Simulation summary

At the optB88-vdW on rev-vdW-DF2 geometries level, an ordered monolayer of the amine C6H7N (R-NH2 → RNH2*, R = phenyl) on bare Ti(0001) (3.37 molecules per nm², 1 per cell) (remark: this kind of calculation missed its lab check; r2SCAN+rVV10's magnetism here may be an artefact; such changes were mostly too negative; noisy by about 0.05 eV; a ring has leant over, and binds through its carbons; without spin, though the layer may be magnetic) shows a work function difference (coated minus uncoated) of -1.94 eV.
At the optB88-vdW on rev-vdW-DF2 geometries level, an ordered monolayer of the phosphonic acid C18H39O3P (R-PO(OH)2 → RPO3H* + H*, R = octadecyl, H* on a surface anion) on unmodified RuO₂ (110) surface (2.55 molecules per nm², 1 per cell) (remark: this kind of calculation missed its lab check; r2SCAN+rVV10's magnetism here may be an artefact; such changes were mostly too negative; noisy by about 0.05 eV; without spin, though the layer may be magnetic) shows a work function difference (coated minus uncoated) of -0.71 eV.
At the r2SCAN+rVV10 on rev-vdW-DF2 geometries level, an ordered monolayer of the amine C10H6F17N (R-NH2 → RNH2*, R = 1H,1H,2H,2H-perfluorodecyl) on clean copper (110) surface (2.79 molecules per nm², 1 per cell) (remark: this kind of calculation missed its lab check; such changes were mostly too negative; a thicker slab binds a little more weakly) shows a work function difference (coated minus uncoated) of -1.04 eV.
According to rev-vdW-DF2, an ordered monolayer of the alcohol C4H10O (R-OH → RO* + H*, R = butyl, H* on a surface anion) on unmodified AlN (101̄0) surface (3.24 molecules per nm², 1 per cell) (remark: this kind of calculation missed its lab check; such changes were mostly too negative) has a work function shift relative to the uncoated surface, from the vacuum potential step in the absence of band bending of -0.36 eV.
According to r2SCAN+rVV10 on rev-vdW-DF2 geometries, an ordered monolayer of the silanetriol C6H7F9O3Si (O-H* + R-Si(OH)3 → O-Si(OH)2R* + H2O, R = 1H,1H,2H,2H-perfluorohexyl) on hexagonal 4H-SiC(0001) with one OH per top-layer Si (3.49 molecules per nm², 2 per cell) (remark: this kind of calculation missed its lab check; on the hexagonally stacked one of this polytype's two terraces; such changes were mostly too negative; the silanes aren't cross-linked; the uncoated slab has two close forms, which differ in work function) has a work function shift relative to the uncoated surface, from the vacuum potential step in the absence of band bending of 1.42 eV.
At the optB88-vdW on rev-vdW-DF2 geometries level, an ordered monolayer of the phosphonic acid C18H39O3P (R-PO(OH)2 → RPO3H* + H*, R = octadecyl, H* on a surface anion) on uncoated rutile-phase GeO₂(110) (4.2 molecules per nm², 3 per cell) (remark: this kind of calculation missed its lab check; sensitive to the slab's thickness; such changes were mostly too negative; not every molecule is bonded to the surface; protons moved, so the layer isn't quite the equation's product) shows a work function shift relative to the uncoated surface, from the vacuum potential step in the absence of band bending of -2.70 eV.
At the optB88-vdW on rev-vdW-DF2 geometries level, an ordered monolayer of the carboxylic acid C13H23F3O2 (R-COOH → RCOO* + ½ H2, R = 12,12,12-trifluorododecyl) on clean tantalum (110) surface (3.26 molecules per nm², 1 per cell) (remark: this kind of calculation missed its lab check; such changes were mostly too negative; noisy by about 0.05 eV; a carboxylate has bent over, and binds through its carbon too) shows a work function difference (coated minus uncoated) of -0.63 eV.
At the rev-vdW-DF2 level, an ordered monolayer of the thiol C10H5F17S (R-SH → RS* + ½ H2, R = 1H,1H,2H,2H-perfluorodecyl) on clean rhenium (0001) surface (3.81 molecules per nm², 1 per cell) (remark: this kind of calculation missed its lab check; such changes were mostly too negative) shows a work function difference (coated minus uncoated) of -0.42 eV.